Computed values

- low-density a-InGaZnO₄ model with ρ = 5.24 g·cm⁻³, Zn atom (neighbours O at 1.88, 1.88 and 2.07 Å; H at 1.64 Å; nearest metal Zn at 2.78 Å; 1.64 Å from the defect) at an O vacancy holding two H (charge +1; as two H on metals; the missing O was bonded to 2 Ga and 2 Zn; nearest metals Ga at 1.8 Å, Zn at 2.1 Å, Ga at 2.7 Å, Zn at 3.0 Å and Zn at 3.6 Å): LAK on r²SCAN geometries (remark: a learned potential made the glass; the structure isn't a minimum in HSE06; this form is never the stable one in HSE06) Ns↑ − Ns↓ in the atom's PAW sphere -0.011 electrons, α minus β p-electron population in the atom's PAW sphere 0.027 electrons, net spin of d character in the atom's projector augmented-wave sphere 0.102 electrons
- Si at the Σ7 (21-30)[0001] symmetric tilt grain boundary in hcp Ru, 1.64 solute atoms per nm²: r²SCAN (remark: this method missed its lab check) segregation energy at the most favorable segregation site, referenced to the lowest-energy bulk Ru site (negative means segregation is favorable) -1.37 eV
- HfZrO4 (Pc), Sr on Hf's site next to interstitial H, polar orthorhombic phase, Hf and Zr in alternate (001) planes, charge -3, C1 symmetry, local vibrational mode: the highest of 3: r²SCAN proportion of the vibrational mode's kinetic energy localised on the hydrogen of the defect 0.98
- zinc-blende ZnSe (F-43m), P on Zn's site: DD-RSH-CAM distance between P and its nearest neighbor Se in the +3 charge state 2.24 Å, displacement of P from the lattice site in charge state +3 0.01 Å, distance between P and its nearest neighbor Se in the +2 charge state 2.31 Å, displacement of P from the lattice site in charge state +2 0.07 Å, distance between P and its nearest neighbor Se in the +1 charge state 2.37 Å, displacement of P from the lattice site in charge state +1 0.19 Å
- NO* on Co/Si-terminated CoSi₂(110): optB88-vdW//rev-vdW-DF2 (remark: the same calculation in rev-vdW-DF2 missed its lab check on binding energies) free energy of adsorption with harmonic vibrational contributions at 200 °C and 10 Pa -0.96 eV, free energy of adsorption with harmonic vibrational contributions at 300 °C and 10 Pa -0.72 eV, free energy of adsorption with harmonic vibrational contributions at 400 °C and 10 Pa -0.49 eV
- hydroxylated monoclinic ZrO2(-111), with 4.5 bridging OH per nm², carrying the product of Mo(CO)6 → Mo(CO)5* + CO, reaction Mo(CO)5* + H2 → Mo(CO)4(H2)* + CO, lateral cell area: 1.33 nm²: optB88-vdW//r²SCAN+rVV10 (remark: not checked against measurements; the ligand could probably leave far faster unaided) energy barrier with respect to the adsorbed state 1.19 eV, saddle-point energy relative to the isolated reactants 0.99 eV
- F diffusion into the Si-terminated TaSi₂(101̄2) surface, fluorine at 1.0 atoms per nm², moving from its lowest energy minimum at depths up to 2.15 Å to its lowest at depths of 2.15 to 4.3 Å: BEEF-vdW on rescaled rev-vdW-DF2 geometries (remark: not checked against measurements; a host atom moved far off its site; the saddle leads to a state with a displaced host atom) ZPE-uncorrected overall barrier 1.23 eV
- a-SiO₂ slab with 4.1 surface OH per nm², reaction [C11H19O2]* + Ru(EtCp)2 → EtCp* + [C11H19O2]Ru(EtCp)* (Ru(EtCp)2 = bis(ethylcyclopentadienyl)ruthenium) at a full inhibitor layer of 2,2,6,6-tetramethyl-3,5-heptanedione (enol) (bound by Hthd + OH* → C11H19O2* + H2O; 1.4 per nm²), less one molecule per cell,, lateral cell area: 1.45 nm²: r²SCAN+rVV10 (remark: not checked against measurements; from a constrained structure, not a true saddle; one patch of a glass that a learned potential made; the slab has a lower form) saddle-point energy relative to the isolated reactants 5.49 eV, energy barrier with respect to the adsorbed state 6.48 eV
- wurtzite AlN, Ge(Al)–V(N), most stable geometry for each charge state: DD-r²SCAN (remark: not checked against measurements) relaxation volume ΔV_rel of the 0 charge state 1.5 Å^3, slope of the defect formation energy versus biaxial strain in the (001) plane (tensile positive) for charge state 0 188 meV/%, formation energy change per unit tensile strain under [100] uniaxial stress, defect charge 0 67 meV/%
- Al₈Mo₃ (#12), hop of a host Al atom into an adjacent Al vacancy, 2.69 Å hop from Al 4i (nearest neighbor Al at 2.65 Å) to Al 4i (nearest neighbor Al at 2.68 Å), jump vector (0.04, -0.5, -0.19) in fractional coordinates, β = 101°: PBEsol + a wind-force scattering model (remark: the same calculation in r2SCAN missed its lab check; the scattering model may not suit this case; may be far off, as the crystal has few carriers; the calculated sign isn't robust; its sign is often wrong in transition metals) electron-wind coefficient K = Z*_wind ρ for current along the jump (negative for a push along the electron flow) -456 micro-ohm cm
- cleavage of the Si–Ge bond by aqueous OH⁻ in the Si(GeH₃)(OH)₂-GeH₃ cluster model of SiGe, 3 added explicit waters, c(etchant) = 1 mol/L, along the associative path: ωB97M-V/C-PCM//B3LYP-D4 (remark: this method missed its lab check; the change with temperature is unreliable; ωB97M-V's barriers for Ge and SiGe are far above those from measured etch rates) log₁₀(k_TST/s⁻¹) per bond (80 °C, [etchant] = 1 M) 6.2
- PH3 adsorbed on fluorinated monoclinic HfO2(-111), with 18.3 F per nm², coverage 0.76 per nm², intact: RPBE-D3//r²SCAN+rVV10 (remark: not checked against measurements; the surface is metastable, as it has a lower form; a bond of the surface opens) adsorbate binding energy Eb (more negative = stronger binding) -0.42 eV
- Ni₂Si (#62), Cᵢ defect, minimum-energy position, 2 Si and 4 Ni around C, diamond as the C reservoir: PBEsol on rescaled r²SCAN geometries (remark: not checked against measurements) heat of solution without zero-point correction 2.80 eV
- amorphous InGaZnO_x (In/Ga/Zn molar ratio 3/1/1), defect-free, melt-quenched sample 2: r²SCAN ΔSCF (remark: such values missed their lab check; a learned potential made the glass) change in the mean O 1s − In 3d binding energy difference relative to crystalline In₂O₃ -0.08 eV, shift of the average ΔBE (O 1s − Ga 2p) from its value in crystalline β-Ga₂O₃ -0.43 eV, change in the mean O 1s − Zn 2p binding energy difference relative to crystalline ZnO -0.51 eV
- NH₂NH(a) → NHNH(a) + H(a) on the Ir(111) facet: r²SCAN+rVV10//rev-vdW-DF2 (remark: the same calculation in rev-vdW-DF2 missed its lab check) activation energy from the adsorbed reactant 1.14 eV
- CuCl₂(001) facet, ligand transfer Cl* + H(Me2amd) → Me2amd* + HCl (Me2amd = N,N'-dimethylacetamidinate), which hands Me2amd to a top Cu atom (originally bonded to 4 Cl), lateral cell area of 1.67 nm²: rev-vdW-DF2//r²SCAN+rVV10 (remark: not checked against measurements; a lower magnetic state may exist; a surface atom is also pulled from its site; its electronic state is in doubt; the product has a lower form) energy change of reaction, separated reactants to products after desorption 0.98 eV, energy of the desorbed gaseous product relative to its adsorbed state 0.14 eV
- gaseous NEt2⁺, rearranged, cation of: diethylaminyl radical: ωB97M-V//ωB97X-D3(BJ) spin degeneracy of the electronic ground state 1
- uncovered MgO (100) crystal face, etch step PF3(g) → F (on 2 Mg) + PF2 (on 2 Mg and 1 O) (PF3 breaking its P-F bond), periodic slab with a lateral area of 1.41 nm²: RPBE//r²SCAN+rVV10 (remark: not checked against measurements; the path starts from an adduct; the saddle covers only a later part of the step; the saddle may be that of another motion) Ea from the start of the path 0.78 eV, ΔETS vs. isolated reactants 0.40 eV
- β-Si₃N₄, O(N)–Si(N), most stable geometry for each charge state: DD-r²SCAN (remark: not checked against measurements) (2−/−) CTL above the VBM 5.07 eV, pressure coefficient of ε(-1/-2) − EV -1 meV/GPa, pressure coefficient of the (-1/-2) transition level relative to the conduction band, as depth below the CBM 15 meV/GPa
- polar orthorhombic (Pca21) Hf₀.₅Zr₀.₅O₂ with Ba on 3.12% of the cation sites and compensating vacancies on 1.56% of the O sites, biaxially strained (-1%) (111) film, one Zr₁₆Hf₁₅BaO₆₃ special quasi-random supercell, monodomain state, direction 1 the long axis and direction 3 the polar axis, with P measured from fluorite: DFT-LDA (remark: not checked against measurements) e33 -2.00 C/m², e31 -1.10 C/m², e32 -1.82 C/m², e15 -0.13 C/m², e24 0.67 C/m²
- Cu2O(100) with 5.6 bridging OH per nm² (a model of copper's native oxide), tricarbonyl(trimethylenemethane)ruthenium adsorbed on a full inhibitor layer of acetic acid (bound by AcOH + OH* → C2H3O2* + H2O; 5.6 per nm²), less one molecule per cell,, 1.43 nm² cell: HSE06-D3(BJ)//r²SCAN+rVV10 (remark: not checked against measurements) adsorption energy of the intact molecule, negative when bound -0.71 eV
- gas-phase dissociation WCp(CO)2 → WCp(CO) + CO: ωB97M-V//ωB97X-D3(BJ) (remark: not checked against measurements; a ground state's spin is unsure) bond strength (BDE, 0 K) 2.35 eV
- otherwise adsorbate-free Si(001)-(2×1), reaction SiH2CH3* → SiH(CH3)* + H* (decomposition of an adsorbed fragment; the group's H moves to a surface Si atom that is bonded to its site, and its Si atom bonds to a surface Si atom that is bonded to its site) at neighbouring atoms of two dimers in one row (Si-SiH2CH3 and Si-H), 2.36 nm² slab cell: transition-state theory on r²SCAN+rVV10 (remark: this method missed its lab check on barriers; a bare dimer is flat rather than buckled in some state) common logarithm of the reaction rate constant over the barrier (s⁻¹) at T = 400 °C 8.1, common logarithm of the reaction rate constant over the barrier (s⁻¹) at T = 600 °C 9.0, common logarithm of the reaction rate constant over the barrier (s⁻¹) at T = 800 °C 9.6, common logarithm of the reaction rate constant over the barrier (s⁻¹) at T = 1000 °C 10.0
- vapor-phase oxidative addition (OA) step Co(CO)₂(NO) + H₂O → CoH(OH)(CO)₂(NO): PW6B95-D3(BJ)//ωB97X-D3(BJ) (remark: the same calculation in ωB97M-V missed its lab check on transition metals' reaction enthalpies; spin-contaminated) ΔH of reaction at 298 K 96.6 kJ/mol
- AlN (wurtzite), Mg content 8.33% and Si content 8.33% of cation sites, (0001) film, +2% biaxial strain, one Al₄₀Mg₄Si₄N₄₈ SQS, single-domain: r²SCAN (remark: not checked against measurements) e33 1.84 C/m², e31 -0.45 C/m², e15 -0.16 C/m², effective piezoelectric stress coefficient e31,f of a clamped film -1.06 C/m²
- gas-phase dissociative ionization e⁻ + Ta(OMe)3 → Ta(OMe)2 + OCH3⁺ (rearranged) + 2 e⁻: B2GP-PLYP-D3(BJ)//ωB97X-D3(BJ) (remark: not checked against measurements; a ground state's spin is unsure) thermodynamic energy threshold E_thr at 0 K 12.04 eV
- He + B system (two neutral atoms in free space), lowest state found, a positive value means B is the positive end of the dipole: scalar-relativistic r²SCAN permanent dipole moment (PDM) at R = 1.2 Å -2.76 D, permanent dipole moment (PDM) at R = 1.3 Å -2.40 D, permanent dipole moment (PDM) at R = 1.4 Å -2.04 D, permanent dipole moment (PDM) at R = 1.5 Å -1.69 D, permanent dipole moment (PDM) at R = 1.6 Å -1.39 D, permanent dipole moment (PDM) at R = 1.8 Å -0.90 D
- reaction MoCl2* + H* → MoCl* + HCl* on Mo/Si-terminated tetragonal MoSi2(110): rev-vdW-DF2 d(Mo–Cl) at the transition state for the bond being cleaved 4.06 Å, chlorine-hydrogen distance in the activated complex (bond being formed) 1.43 Å, imaginary frequency of the transition state (magnitude, rigid slab) 115 cm⁻¹, Bader charge on the adsorbate in the transition state (net) -0.33 e, zero-point energy correction to the forward activation energy -0.03 eV
- the gas-phase reaction SiCl(CH3)3 + Si(OCH3)(OSiH3)3 → Si(CH3)3(OSi(OSiH3)3) + CH3Cl, second reactant: a molecular model of a methoxy group; surface modeled: silica: ωB97M-V//ωB97X-D3(BJ) (remark: not checked against measurements) ΔH of reaction at 298 K -42.5 kJ/mol, reaction free energy ΔG at 100 °C and 1 bar -30.6 kJ/mol, reaction free energy ΔG at 200 °C and 1 bar -27.2 kJ/mol, reaction free energy ΔG at 300 °C and 1 bar -23.7 kJ/mol, reaction free energy ΔG at 400 °C and 1 bar -20.2 kJ/mol
- gaseous SnCl(NH2)3, name: triamidochlorotin: ωB97M-V//ωB97X-D3(BJ) cation relaxation energy (E_relaxed − E_neutral geometry) -1.08 eV
- hexagonal La2O3 (P-3m1), vacancy of O, on the O site with 6 La neighbours at a mean 2.73 Å, net spin 0 μB at charge +2 and 1 μB at charge +1, in a metastable form at charge +2: r²SCAN + one-dimensional multiphonon theory with HSE06 coupling (remark: other routes probably dominate; depends on where the coupling is taken; such values missed their lab check badly, and real capture can be far faster) electron trapping cross-section at 300 K, direct multiphonon mechanism, trap charge +2 before capture 4.4e-17 cm²
- bare W(110), C atom (in C8H23N4Zr; bonded to 3 H and N; one of 7 alike) of reacted Zr(NMe2)4 (split into C8H23N4Zr (on W) and H (on W)), coverage 0.88 per nm²: RPBE ΔSCF on r²SCAN+rVV10 geometries (remark: its lab check passed, but had no case like this; other products may be lower) C 1s core-electron binding energy (CEBE) from EF on a scale anchored to one measured line 285.43 eV